DFT results

According to PET-OMat-S (machine-learned potential), PtNiGeSi (Pmn21, #31) has an E_f of -0.44 eV atom⁻¹. According to PBE+D3(BJ), a two-dimensional (2D) nanosheet of 2H-SnS2 (1-layer) has an E_f of -0.45 eV atom⁻¹. At the PBE level, Hf4Sc2FeSb2 (Amm2) shows an E_f of -0.40 eV atom⁻¹. At the r²SCAN level, C16 Zr2Rh shows an E_f of -0.59 eV atom⁻¹. According to PBE+D3, Al3PAs2 (P3m1) (remark: doubtful: it includes the strain energy of another functional's geometry) has an E_f of -0.52 eV atom⁻¹. According to PBE, Ga3Al3AsP2Sb3 (P31m, #157) has an E_f of -0.27 eV atom⁻¹. According to PBEsol, SnSi2Ge3 (Cmc21, #36) has an E_f of 0.04 eV atom⁻¹. According to MS2, ordered In0.5Al0.5As (P3m1, #156) (remark: doubtful: it includes the strain energy of another functional's geometry) has an E_f of -0.38 eV atom⁻¹.